Crystal & Space group & System & Functional & Remark & Result \\
\hline
tetragonal AgYTe2O8 & I-4, tetragonal & at 600 K & DFT (r2SCAN) & - & median phonon mean free path for heat conduction 5.8 nm; median group velocity of heat-carrying phonons 2.2 km/s; median relaxation time τ of the heat carriers 2.3 ps \\
rhombohedral V2CrGaO6 & R3, rhombohedral & - & r2SCAN+U & - & mean on-site force constant Φ_ii of Ga 250 N/m; mean on-site force constant Φ_ii of Cr 333 N/m; mean on-site force constant Φ_ii of V 303 N/m; mean on-site force constant Φ_ii of O 217 N/m \\
Ba2CaGa2As4 & C2/m & - & HSE06+SOC & - & intrinsic thermopower along the third most conductive direction at 300 K -266 μV/K; intrinsic thermopower along the third most conductive direction at 600 K -196 μV/K; intrinsic thermopower along the third most conductive direction at 900 K -135 μV/K \\
monoclinic HfAgSi2O7 & C2, monoclinic & at 300 K & DFT (r2SCAN) & - & median phonon mean free path for heat conduction 7.7 nm; median group velocity of heat-carrying phonons 2.9 km/s; median relaxation time τ of the heat carriers 2.4 ps \\
orthorhombic Pb2TlPt3Yb3 & Amm2, orthorhombic & ytterbium 4d core state, reference: fcc ytterbium, in space group 225 & DFT (r2SCAN) & - & core-electron binding energy shift (ΔCEBE) 0.45 eV; initial-state core-level shift 0.05 eV; final-state contribution to the CLS 0.39 eV \\
CaZnSi3O8 & P-1 & electrons & HSE06+SOC & - & Seebeck coefficient at 600 K and a carrier concentration of 1e+18 cm⁻³ -491 μV/K; Seebeck coefficient at 600 K and a carrier concentration of 1e+19 cm⁻³ -296 μV/K; Seebeck coefficient at 600 K and a carrier concentration of 1e+20 cm⁻³ -122 μV/K \\
MgCd3Se4 & P-43m & - & r2SCAN+rVV10 & - & one-dimensional r.m.s. amplitude of vibration of magnesium atoms at 0 K 0.062 Å; one-dimensional r.m.s. amplitude of vibration of cadmium atoms at 0 K 0.048 Å; one-dimensional r.m.s. amplitude of vibration of selenium atoms at 0 K 0.046 Å \\
orthorhombic ScYBa2S5 & Cmc2_1, orthorhombic & - & r2SCAN+rVV10 and r2SCAN & - & electron Fröhlich parameter α_e 1.72; electron polaron binding energy E_p 61 meV; electron polaron mass 0.74 m_0; hole–LO-phonon Fröhlich coupling α_h 2.13; E_b (hole polaron) 75 meV; hole polaron effective mass 1.2 m_0 \\
BaPd2In3 & Cmcm & - & DFT (r2SCAN) & - & ω_p (E ∥ a) 3.8 eV; plasma energy ħω_p in the b direction 3.6 eV; ħω_p,c 3.4 eV \\
rock-salt PbSe & Fm-3m & - & r2SCAN+rVV10 and r2SCAN & - & electron Fröhlich parameter α_e 0.537; electron polaron binding energy E_p 9.9 meV; electron polaron mass 0.16 m_0; hole–LO-phonon Fröhlich coupling α_h 0.507; E_b (hole polaron) 9.4 meV; hole polaron effective mass 0.14 m_0 \\
hexagonal tungsten diselenide (WSe2) & P-6m2, hexagonal & - & r2SCAN+rVV10 and r2SCAN & signs depend on the cell's orientation & d22 1.1 pC/N \\
orthorhombic barium disilicate (BaSi2O5) & Pnma, orthorhombic & holes & HSE06+SOC & The holes are so heavy that they may hop rather than move in bands, which the calculation assumes & Seebeck coefficient at 900 K and a carrier concentration of 1e+18 cm⁻³ 869 μV/K; Seebeck coefficient at 900 K and a carrier concentration of 1e+19 cm⁻³ 671 μV/K; Seebeck coefficient at 900 K and a carrier concentration of 1e+20 cm⁻³ 473 μV/K; Seebeck coefficient at 900 K and a carrier concentration of 1e+21 cm⁻³ 276 μV/K \\
rhombohedral LuTlTe2 & R-3m, rhombohedral & CB electrons & r2SCAN+SOC & The undoped crystal's own electrons and holes change the coefficient by 10 μV/K or more up to 10¹⁸ per cm³ at 600 K and up to 10¹⁹ at 900 K, and the second set's often at heavier doping and lower temperature too. Those values hang on the gap, and on giving electrons and holes the same relaxation time. r2SCAN usually makes a gap too narrow. HSE06 gives these bands a gap of 0.79 eV & Seebeck coefficient at 900 K and a carrier concentration of 1e+18 cm⁻³ -40 μV/K; Seebeck coefficient at 900 K and a carrier concentration of 1e+19 cm⁻³ -470 μV/K; Seebeck coefficient at 900 K and a carrier concentration of 1e+20 cm⁻³ -330 μV/K; Seebeck coefficient at 900 K and a carrier concentration of 1e+21 cm⁻³ -146 μV/K \\
orthorhombic SnMnCaO4 & Imma, orthorhombic & at 600 K & r2SCAN+U & - & κ_lat (a axis) 4.5 W/mK; lattice contribution to the b-axis thermal conductivity 3.1 W/mK; κ_ph ∥ c 3.1 W/mK \\
tetragonal BiMnK & P4/nmm, tetragonal & - & r2SCAN+rVV10 and HSE06 & - & electronic contribution to the dielectric constant 8.27; ε_ion 2.81; refractive index 2.88; double refraction 0.516; below-gap reflectance 0.234; electronic polarizability 15.5 Å³ per formula unit \\
tetragonal Al2SbO6 & P4_2/mnm, tetragonal & - & DFT (r2SCAN) & without LO-TO splitting & maximum zone-center phonon frequency (no LO-TO splitting) 790 cm^-1 \\
cotunnite-type lead(II) bromide & - & - & r2SCAN+rVV10 and r2SCAN & - & electron Fröhlich parameter α_e 3.67; electron polaron binding energy E_p 61 meV; electron polaron mass 1.8 m_0; average LO phonon energy 16 meV \\
monoclinic SnTiO4 & Cm, monoclinic & - & DFT (r2SCAN) & - & rms vibrational amplitude of Ti in the a direction at 298 K 0.066 Å; rms vibrational amplitude of Ti in the b direction at 298 K 0.072 Å; rms thermal displacement of Ti atoms parallel to c at 298 K 0.070 Å; rms vibrational amplitude of Sn in the a direction at 298 K 0.055 Å; rms vibrational amplitude of Sn in the b direction at 298 K 0.060 Å; rms thermal displacement of Sn atoms parallel to c at 298 K 0.059 Å \\
orthorhombic AgYBaSe2S & Cmcm, orthorhombic & - & r2SCAN+rVV10 & - & constant-volume specific heat capacity at 298 K 0.274 kJ/(kg K) \\
tetragonal Ca4SbPO & I4mm, tetragonal & holes & HSE06+SOC & - & max. power factor/τ (T = 300 K) 5.8 ×10¹⁰ W/(m K² s); max. power factor/τ (T = 600 K) 21 ×10¹⁰ W/(m K² s); max. power factor/τ (T = 900 K) 39 ×10¹⁰ W/(m K² s) \\
Sr2BiAlS5 & Cmc21 & at 300 K & DFT (r2SCAN) & - & median group velocity v_g of the heat carriers in the most thermally resistive direction 1.7 km/s; median lifetime of heat-carrying phonons along the direction of lowest thermal conductivity 18 ps \\
SrTeO4 & Pbcn & - & DFT (r2SCAN) & - & electronic contribution to the dielectric constant 3.12; ε_ion 6.15; refractive index 1.77; double refraction 0.121; below-gap reflectance 0.077; electronic polarizability 9.16 Å³ per formula unit \\
monoclinic V3FeO8 & Cm, monoclinic & - & r2SCAN+U and HSE06 & - & ε(0) 22.4 \\
NaLa(CO3)2 & Pmc21 & - & DFT (r2SCAN) & signs depend on the cell's orientation & r42 (electronic contribution) 1.09 pm/V; r23 (electronic contribution) 0.96 pm/V; r51 (electronic contribution) -0.76 pm/V; r13 (electronic contribution) -0.65 pm/V; r33 (electronic contribution) -0.10 pm/V \\
tetragonal lithium calcium germanate (Li2CaGeO4) & I-42m, tetragonal & at 600 K & DFT (r2SCAN) & - & upper cut-off frequency enclosing 50% of the integrated spectral thermal conductivity κ(ω) for 100 nm grains 113 cm^-1; upper cut-off frequency enclosing 90% of the integrated spectral thermal conductivity κ(ω) for 100 nm grains 367 cm^-1 \\
tetragonal TiHoSi & P4/nmm, tetragonal & - & DFT (r2SCAN) & - & rms thermal displacement of Ho atoms parallel to c at 298 K 0.070 Å; 298 K rms displacement ⟨u_⊥c²⟩^(1/2) of holmium atoms 0.076 Å; rms thermal displacement of Ti atoms parallel to c at 298 K 0.070 Å; 298 K rms displacement ⟨u_⊥c²⟩^(1/2) of titanium atoms 0.076 Å; rms thermal displacement of Si atoms parallel to c at 298 K 0.080 Å; 298 K rms displacement ⟨u_⊥c²⟩^(1/2) of silicon atoms 0.076 Å \\
monoclinic NiCa2TeO6 & P2_1/c, monoclinic & - & r2SCAN+U & - & average Ca vibrational frequency ω_av 220 cm^-1; average Ni vibrational frequency ω_av 209 cm^-1; average Te vibrational frequency ω_av 265 cm^-1; average O vibrational frequency ω_av 436 cm^-1 \\
monoclinic AuAgO2 & P2_1/c, monoclinic & - & DFT (r2SCAN) & - & calculated direct band gap with SOC 1.12 eV \\
orthorhombic Na2CoH2P2O6 & P2_12_12_1, orthorhombic & - & r2SCAN+U & - & rms vibrational amplitude of H in the a direction at 298 K 0.180 Å; rms vibrational amplitude of H in the b direction at 298 K 0.161 Å; rms thermal displacement of H atoms parallel to c at 298 K 0.139 Å; rms vibrational amplitude of P in the a direction at 298 K 0.082 Å; rms vibrational amplitude of P in the b direction at 298 K 0.087 Å; rms thermal displacement of P atoms parallel to c at 298 K 0.085 Å \\
anti-K2NiF4-type Bi2Ba4O & - & - & r2SCAN+rVV10 & has imaginary modes & phonon ω_min (imaginary modes negative) -79 cm^-1; maximum phonon wavenumber 347 cm^-1; maximum ω_LO(Γ) 244 cm^-1 \\
monoclinic PdSb2S4 & P2_1/c, monoclinic & CB electrons & HSE06+SOC & - & Seebeck coefficient at 900 K and a carrier concentration of 1e+18 cm⁻³ -753 μV/K; Seebeck coefficient at 900 K and a carrier concentration of 1e+19 cm⁻³ -557 μV/K; Seebeck coefficient at 900 K and a carrier concentration of 1e+20 cm⁻³ -359 μV/K; Seebeck coefficient at 900 K and a carrier concentration of 1e+21 cm⁻³ -165 μV/K \\
SrSiS3 & C2/m & - & DFT (r2SCAN) & has imaginary modes; without LO-TO splitting & maximum zone-center phonon frequency (no LO-TO splitting) 596 cm^-1 \\